DFT results

1. Mg substituting for Cu at the (211) twin boundary in θ-CuAl$_{2}$, X_Cu substitutional at the GB, distance to GB plane 3.1 Å, one X atom per 0.74 nm²: r2SCAN (remark: not checked against measurements; a lower, rearranged form isn't counted) ΔE$_{seg}$ from a substitutional site in bulk CuAl$_{2}$ (negative = attractive) 0.25 eV